polar orthorhombic (space group No. 29) Hf0.5Zr0.5O2 co-substituted with La (12.5% of cation sites) and Ge (6.25% of cation sites) plus compensating O-site vacancies (3.12% of O sites), no applied stress, one quasirandom Hf13Zr13La4Ge2O62 supercell, single-domain homogeneous reversal, Pbcm-mediated, O crossing from one side of the cation planes to the other by r²SCAN+rVV10 (remark: includes an atom's hop to another site) => anion switching displacement relative to the cations (mean) 0.849 Å, mean effective charge of an anion over its switching displacement -2.00 e
gas-phase dissociative ionization e⁻ + SiH3(Me-amd) → SiH2(Me-amd)⁺ + H + 2 e⁻, Me-amd: N,N'-dimethylacetamidinato by ωB97M-V//ωB97X-D3(BJ) (remark: not checked against measurements) => thermodynamic threshold (T = 0 K) 8.19 eV
TaN (tantalum nitride) in P-62m, migration of the fluorine interstitial, the diffusing fluorine pushes a host nitrogen atom off its site and takes its place along the way by r²SCAN+rVV10 on rescaled r²SCAN geometries (remark: not checked against measurements; a lower path may have been missed) => 3D migration energy barrier E_m without zero-point correction 4.63 eV, E_m for 3D diffusion (incl. r2SCAN ZPE) 4.59 eV
gaseous SbI2, name: antimony diiodide by r²SCAN-D4//ωB97X-D3(BJ) (remark: not checked against measurements; probably a little low, as the bonds to iodine come out too short) => vertical EA 1.74 eV
the aqueous cleavage of the Si-O bond of SiF3-OSi(CH3)3 (a cluster model of a silylated oxide or low-k film) by water (helped by H3PO4), 3 further explicit waters, etchant at 1 mol/L, associative path by ωB97M-V/SMD//B3LYP-D4 (remark: this method missed its lab check) => ΔG‡ of TS4 (Si–O bond scission) measured from the separated reactants at 25 °C 55.9 kJ mol⁻¹, ΔG_PC relative to isolated reactants (T = 25 °C) 31.6 kJ mol⁻¹
one Sb atom adsorbed on bare β-Mo2N-type tetragonal W2N(001), unreacted adsorbed state by RPBE (remark: the same calculation in r2SCAN+rVV10 missed its lab check; the surface is metastable, as it has a lower form) => binding energy relative to the free atom (positive = bound) 4.19 eV
adsorbed Ir atom on Si-terminated IrSi(011) (MnP type), most stable termination, unreconstructed by DFT (r2SCAN) (remark: this method missed its lab check on pure metals' adatoms; the perfect crystal would probably distort at 0 K; uses lower magnetic states in which it wasn't relaxed; the crystal distorts easily, so it may depend on the cell) => energy barrier to migration at right angles to [100] 1.42 eV
Si-N bond breaking by H2O (aqueous, Si3N4 cluster model Si(NH2)2F-NHSiH3), no further explicit waters, etchant at 1 mol/L, associative path by ωB97M-V/SMD//B3LYP-D4 (remark: this method missed its lab check; probably overstates the barrier, as another protonated group would leave first; ωB97M-V's Si-N barriers are far below those from measured etch rates) => maximum Gibbs energy rise from the reactants or any minimum to a later transition state at 25 °C 116.6 kJ mol⁻¹, log10(k_Eyring/s⁻¹) per bond at 25 °C in pure water -7.6